[RPBE on rescaled r2SCAN geometries] Ir (Fm-3m), isolated 0.95 nm thick (110) slab, 7 atomic layers, 300 K, current along [1-10] (remark: not checked against measurements): ballistic electrical conductance per unit width with a rigid -0.2 eV shift of the Fermi level = 19.8 G₀/nm, ballistic electrical conductance per unit width with a rigid -0.1 eV shift of the Fermi level = 20.6 G₀/nm, ballistic electrical conductance per unit width with a rigid +0.1 eV shift of the Fermi level = 18.8 G₀/nm, ballistic electrical conductance per unit width with a rigid +0.2 eV shift of the Fermi level = 19.5 G₀/nm
[PBEsol on rescaled r2SCAN geometries] W (Im-3m), free-standing 1.75 nm thick (100) film, 11 atomic layers, 300 K, current along [001] (remark: not checked against measurements): ballistic electrical conductance per unit width with a rigid -0.2 eV shift of the Fermi level = 18.1 G₀/nm, ballistic electrical conductance per unit width with a rigid -0.1 eV shift of the Fermi level = 16.5 G₀/nm, ballistic electrical conductance per unit width with a rigid +0.1 eV shift of the Fermi level = 17.0 G₀/nm, ballistic electrical conductance per unit width with a rigid +0.2 eV shift of the Fermi level = 17.1 G₀/nm
[PBEsol + non-self-consistent spin-orbit coupling on rescaled r2SCAN geometries] Au (Fm-3m), free-standing 3.06 nm thick (110) film, 21 atomic layers, 300 K, current along [001] (remark: not checked against measurements): ballistic electrical conductance per unit width with a rigid -0.2 eV shift of the Fermi level = 25.6 G₀/nm, ballistic electrical conductance per unit width with a rigid -0.1 eV shift of the Fermi level = 25.7 G₀/nm, ballistic electrical conductance per unit width with a rigid +0.1 eV shift of the Fermi level = 29.0 G₀/nm, ballistic electrical conductance per unit width with a rigid +0.2 eV shift of the Fermi level = 28.8 G₀/nm
[PBEsol on rescaled r2SCAN geometries] Ru (P63/mmc), isolated 2.99 nm thick (0001) slab, 14 atomic layers, 300 K, current along [11-20] (remark: not checked against measurements): ballistic Landauer conductance per width = 58.0 G₀/nm, ballistic electrical conductance divided by cross-section area = 1.51 ×10¹⁵ S/m², bulk-normalized ballistic conductance per area = 1.03, conductivity normalised by its bulk value at the same constant τ = 0.924
[r²SCAN] MoP (P-6m2), isolated 4.93 nm thick (0001) slab, 31 atomic layers, both faces Mo-terminated, 300 K, current along [1-100] (remark: not checked against measurements): ballistic electrical conductance per unit width with a rigid -0.2 eV shift of the Fermi level = 36.1 G₀/nm, ballistic electrical conductance per unit width with a rigid -0.1 eV shift of the Fermi level = 37.1 G₀/nm, ballistic electrical conductance per unit width with a rigid +0.1 eV shift of the Fermi level = 34.8 G₀/nm, ballistic electrical conductance per unit width with a rigid +0.2 eV shift of the Fermi level = 34.4 G₀/nm
[PBEsol on rescaled r2SCAN geometries] NbSi2 (P6222), free-standing 0.37 nm thick (10-10) film, 5 atomic layers, both faces Si-terminated and cut 0.66 Å above the next Si layer, 300 K, current along [1-210] (remark: not checked against measurements): ballistic Landauer conductance per width = 3.18 G₀/nm, ballistic electrical conductance divided by cross-section area = 0.670 ×10¹⁵ S/m², bulk-normalized ballistic conductance per area = 1.86, conductivity normalised by its bulk value at the same constant τ = 2.44
[RPBE on rescaled PBEsol geometries] Pt (Fm-3m), isolated 2.94 nm thick (100) slab, 15 atomic layers, 300 K, current along [001] (remark: not checked against measurements): ballistic electrical conductance per unit width with a rigid -0.2 eV shift of the Fermi level = 68.5 G₀/nm, ballistic electrical conductance per unit width with a rigid -0.1 eV shift of the Fermi level = 68.0 G₀/nm, ballistic electrical conductance per unit width with a rigid +0.1 eV shift of the Fermi level = 53.0 G₀/nm, ballistic electrical conductance per unit width with a rigid +0.2 eV shift of the Fermi level = 45.0 G₀/nm
[PBEsol on rescaled r2SCAN geometries] NbAs (I41md), free-standing 0.69 nm thick (100) film, 4 atomic layers, with 2.4 H atoms/nm² adsorbed in an ordered layer on the top face, 300 K, current along [010] (remark: not checked against measurements; a slightly lower magnetic state may exist): ballistic electrical conductance per unit width with a rigid -0.2 eV shift of the Fermi level = 3.09 G₀/nm, ballistic electrical conductance per unit width with a rigid -0.1 eV shift of the Fermi level = 3.13 G₀/nm, ballistic electrical conductance per unit width with a rigid +0.1 eV shift of the Fermi level = 3.47 G₀/nm, ballistic electrical conductance per unit width with a rigid +0.2 eV shift of the Fermi level = 2.55 G₀/nm
[r²SCAN] Al (Fm-3m), isolated 1.84 nm thick (111) slab, 8 atomic layers, 300 K, current along [1-21] (remark: not checked against measurements): ballistic Landauer conductance per width = 26.7 G₀/nm, ballistic electrical conductance divided by cross-section area = 1.12 ×10¹⁵ S/m², bulk-normalized ballistic conductance per area = 0.788, conductivity normalised by its bulk value at the same constant τ = 0.649
[PBEsol on rescaled r2SCAN geometries] Cu (Fm-3m), free-standing 1.86 nm thick (111) film, 9 atomic layers, 300 K, current along [1-21] (remark: not checked against measurements): ballistic Landauer conductance per width = 26.5 G₀/nm, ballistic electrical conductance divided by cross-section area = 1.11 ×10¹⁵ S/m², bulk-normalized ballistic conductance per area = 0.977, conductivity normalised by its bulk value at the same constant τ = 0.950
[RPBE on rescaled r2SCAN geometries] TiSi2 (Fddd), isolated 0.41 nm thick (010) slab, with a the shortest axis and c the longest, 6 atomic layers, both faces Si-terminated and cut 0.72 Å above the next Ti layer, 300 K, current along [10-1] (remark: not checked against measurements; partly reconstructed from the ideal cut; very sensitive to the Fermi level): ballistic Landauer conductance per width = 1.37 G₀/nm, ballistic electrical conductance divided by cross-section area = 0.255 ×10¹⁵ S/m², bulk-normalized ballistic conductance per area = 0.443, conductivity normalised by its bulk value at the same constant τ = 0.177
[PBEsol on rescaled r2SCAN geometries] Mo (Im-3m), isolated 1.73 nm thick (100) slab, 11 atomic layers, 300 K, current along [011] (remark: not checked against measurements): ballistic electrical conductance per unit width with a rigid -0.2 eV shift of the Fermi level = 17.8 G₀/nm, ballistic electrical conductance per unit width with a rigid -0.1 eV shift of the Fermi level = 18.6 G₀/nm, ballistic electrical conductance per unit width with a rigid +0.1 eV shift of the Fermi level = 20.1 G₀/nm, ballistic electrical conductance per unit width with a rigid +0.2 eV shift of the Fermi level = 21.5 G₀/nm
[PBEsol on rescaled r2SCAN geometries] TaP (I41md), free-standing 1.74 nm thick (112) film, 16 atomic layers, unlike faces with the top one Ta-terminated, 300 K, current along [1-10] (remark: not checked against measurements; functionals differ widely on its moments): ballistic electrical conductance per unit width with a rigid -0.2 eV shift of the Fermi level = 3.34 G₀/nm, ballistic electrical conductance per unit width with a rigid -0.1 eV shift of the Fermi level = 4.13 G₀/nm, ballistic electrical conductance per unit width with a rigid +0.1 eV shift of the Fermi level = 3.15 G₀/nm, ballistic electrical conductance per unit width with a rigid +0.2 eV shift of the Fermi level = 3.78 G₀/nm
[RPBE on rescaled r2SCAN geometries] Os (P63/mmc), isolated 1.51 nm thick (0001) slab, 7 atomic layers, 300 K, current along [1-100] (remark: not checked against measurements): ballistic Landauer conductance per width = 26.4 G₀/nm, ballistic electrical conductance divided by cross-section area = 1.34 ×10¹⁵ S/m², bulk-normalized ballistic conductance per area = 1.20, conductivity normalised by its bulk value at the same constant τ = 1.01
[PBEsol on rescaled r2SCAN geometries] NiAl (Pm-3m), free-standing 3.06 nm thick (111) film, 37 atomic layers, both faces Al-terminated, 300 K, current along [1-21] (remark: not checked against measurements): ballistic Landauer conductance per width = 28.3 G₀/nm, ballistic electrical conductance divided by cross-section area = 0.717 ×10¹⁵ S/m², bulk-normalized ballistic conductance per area = 0.683, conductivity normalised by its bulk value at the same constant τ = 0.598
[RPBE on rescaled r2SCAN geometries] Pd2Si (P-62m), isolated 0.65 nm thick (11-20) slab, 10 atomic layers, unlike faces with the top one Pd-terminated and cut 0.44 Å above the next Pd layer, 300 K, current along [1-100] (remark: not checked against measurements): ballistic Landauer conductance per width = 3.57 G₀/nm, ballistic electrical conductance divided by cross-section area = 0.421 ×10¹⁵ S/m², bulk-normalized ballistic conductance per area = 1.19, conductivity normalised by its bulk value at the same constant τ = 0.728